First-principles data

Ge(100)(2×1) with 0.5 ML OH and 0.5 ML H paired on each dimer, with OH confined to one side of the row, surface Ge atom (bonded to 2 O and 3 Ge; 1.6 Å below the adsorbate-free surface's top heavy atom) beside reacted InMe3 (split into C2H6In (on O) and CH3 (on Ge)), adsorbed at a surface density of 0.78 × 10¹⁴ per cm² by r2SCAN on r2SCAN+rVV10 geometries (remark: other products may be lower) => ground-state q_Bader(Ge) 0.86 e, net Bader charge of the core-ionized germanium atom, core-hole charge included 0.65 e